Calculated properties

PBEsol predicts that the band of the C-C stretch of CH bonded to two C and Hf (the lower in wavenumber of 2 such; 2 modes per cell) at the reacting site after the step O-H* + HfCp2Cl2 → O-Hf(C5H5)2Cl* + HCl on α-cristobalite SiO2(101) surface with 4.9 single silanol groups per nm² (simulation cell of 1.6 nm²) (remark: not checked against measurements; the product may have lower forms; rough, from few k-points) has an IR intensity per cell summed over both in-plane directions of 1.5 km/mol.
PBEsol gives the band of the C-C stretch of CH bonded to two C and Ru (the lower in wavenumber of 2 such; one mode per cell) at the reacting site after the step Si-H* + RuCp2 → Si-Ru(C5H5)* + CpH on H-terminated Si(100)-(2×1) (one H per dimer atom) (simulation cell of 1.2 nm²) (remark: not checked against measurements; the product may have lower forms) an IR intensity per cell with the field normal to the surface of 3.6 km/mol.
r²SCAN+rVV10 predicts that the band of the antisymmetric deformation of CH3 bonded to Si (mixed with the umbrella of CH3 bonded to N; 6 modes per cell) at the reacting site after the step SiMe3(NMe2) → SiMe3* + NMe2* on bare (111)-oriented Rh (simulation cell of 1.0 nm²) (remark: not checked against measurements; the product may have lower forms) has an IR intensity per cell with the field normal to the surface of 0.5 km/mol.
rev-vdW-DF2 gives the band of the C-H stretch of CH3 bonded to N (the 3rd highest in wavenumber of 6 such; one mode per cell) at the reacting site after the step Hf(NMe2)4 → Hf(NMe2)3* + NMe2* on AlN(10-10) (bare) (simulation cell of 0.9 nm²) (remark: not checked against measurements; the product may have lower forms) an IR intensity per cell with the field normal to the surface of 0.1 km/mol.
PBEsol predicts that the band of the rock of CH3 bonded to C (mixed with the C-C stretch of CH3 bonded to C; the 3rd highest in wavenumber of 3 such; 2 modes per cell) at the reacting site after the step O-AlMe(OiPr)* + H2O → O-Al(OH)(OiPr)* + CH4 (earlier: AlMe2(OiPr) monomer binds at O-H and loses Me as CH4) on OH-terminated amorphous InGaZnO4 (6.9 OH nm⁻²) (simulation cell of 1.2 nm²) (remark: not checked against measurements; one small patch, and a learned potential made the glass; the product may have lower forms) has an IR intensity per cell with the field normal to the surface of 0.3 km/mol.
rev-vdW-DF2 gives the band of the rock of CH3 bonded to Al (the higher in wavenumber of 2 such; one mode per cell) at the reacting site after the step AlMe2(OiPr) → AlMe(OiPr)* + Me* on bare Ru(0001) (1.0 nm² cell) (remark: not checked against measurements; the product may have lower forms) an IR intensity per cell with the field normal to the surface of 15 km/mol.
r²SCAN+rVV10 predicts that the band of the up-and-down vibration of H bonded to three Mo (mixed with the in-plane vibration of H bonded to three Mo; one mode per cell) at the reacting site after the step N2H4 → NHNH2* + H* (N2H4 dissociates at a bond to H) on bare (110)-oriented Mo (simulation cell of 1.1 nm²) (remark: not checked against measurements; the product may have lower forms) has an IR intensity per cell with the field normal to the surface of 0.7 km/mol.
r²SCAN+rVV10 gives the band of the symmetric C-H stretch of CH3 bonded to N (2 modes per cell) at the reacting site after the step N-Hf(NH2)(NMe2)2* + NH3 → N-Hf(NH2)2(NMe2)* + HNMe2 (earlier: Hf(NMe2)4 binds at N-H and loses NMe2 as HNMe2, then NH3 replaces the grafted group's NMe2 with NH2, releasing HNMe2) on β-Si3N4(0001) covered with NH2 (6.0 nm⁻²) and NH (6.0 nm⁻²) (simulation cell of 1.5 nm²) (remark: not checked against measurements; the product may have lower forms) an IR intensity per cell with the field normal to the surface of 25 km/mol.